We ran PBEsol on HSE06 geometries on Ta at an interstitial site (Taᵢ) in gallium arsenide (GaAs) (charge +1, spin 1, about C3v symmetry, nucleus: As with 4 Ga at 2.47 to 2.55 Å and 1 Ta at 2.83 Å, 2.83 Å from the atom with the most spin, mean of 3 alike) (remark: the isotropic part lacks core polarization; in a test radical the isotropic part was over 25% off the all-electron value) and found that its Fermi contact hyperfine constant of ⁷⁵As is -2.86 MHz and its b(⁷⁵As) (anisotropic hf term, A∥ = a + 2b) is 15.8 MHz.
When the As–Mn complex (AsN–MnGa) in gallium nitride (GaN) (charge +2, spin 1, about C3v symmetry, nucleus: As with 1 Mn at 2.23 Å and 3 Ga at 2.32 Å, part of the defect, 2.23 Å from the atom with the most spin) is calculated with PBEsol on HSE06 geometries (remark: the isotropic part lacks core polarization; in a test radical the isotropic part was over 25% off the all-electron value), the Fermi contact hyperfine constant of ⁷⁵As is -19.6 MHz and the b(⁷⁵As) (anisotropic hf term, A∥ = a + 2b) is -16.0 MHz.